Q: What does r²SCAN give for LiNiTaO₄ (C2)?
A: The maximum local spin moment is 1.710 Bohr magnetons.

Q: What does HSE06 give for a 2D sheet of VPBr (strained +1% along both in-plane axes) (remark: doubtful: a missing or small moment may come from starting with too little spin, or none)?
A: The maximum local spin moment is 0.031 Bohr magnetons.

Task: estimate the r²SCAN result for ScInN2 (P3m1) (-2% biaxial strain in the (0001) plane).
Answer: lowest optical phonon frequency at Γ (imaginary shown as negative) 116.6 1/cm and average high-frequency dielectric constant 6.193

As measured, MnS (Fm-3m) has an ordered moment of 5 μB (α, for Mn, 4.2 K).
Task: estimate the revPBE result for alpha-manganese(II) sulfide (remark: not the ground state).
Answer: density of states within about 0.2 eV of the Fermi energy 0.490 states/eV per atom, average Fermi velocity 5.493 10⁵ m/s, spin polarization around the Fermi energy 0.48 % and maximum local spin moment 4.178 Bohr magnetons